Simulation summary

formula  space group  functional  result
Na3LiPb2O6  C2/m  r2SCAN  calculated bandgap energy 1.91 eV
BaTeSe<sub>3</sub>  P2<sub>1</sub>/c  r2SCAN+rVV10  shortest Se–Se distance 2.40 angstrom; Te–Se nearest-neighbor distance 2.58 angstrom; Ba–Se nearest-neighbor distance 3.29 angstrom
La3Co2Ge7  Cmmm  r2SCAN  volume magnetization μ<sub>0M</sub> 0.056 T; spin polarization of the density of states at the Fermi level -18 %
Ni<sub>2</sub>GaSi<sub>3</sub>  C222<sub>1</sub>  r2SCAN  Ni–Si nearest-neighbor distance 2.37 angstrom; Ni–Ga nearest-neighbor distance 2.38 angstrom
Li<sub>6</sub>HfZr<sub>2</sub>N<sub>6</sub>  P-31m  r2SCAN  principal component of the electric field gradient at the nitrogen site 0.40 ×10²¹ V/m²; quadrupole asymmetry parameter for nitrogen 0.45; magnitude of the N quadrupole coupling constant 0.200 MHz; highest NQR transition frequency for N 0.173 MHz
YPtZn<sub>2</sub>Ga  Imm2  r2SCAN  reflection dip wavelength λ<sub>dip</sub> 500 nm; reflectance R(λ<sub>dip</sub>) 46 %
BaNiAuGa<sub>2</sub>  P4/nmm  r2SCAN  DOS at the Fermi level (SOC included) 0.54 per eV per atom
Y<sub>6</sub>PdS<sub>4</sub>  Cmcm  r2SCAN  C44 38.8 GPa; C55 44.1 GPa; C66 65.9 GPa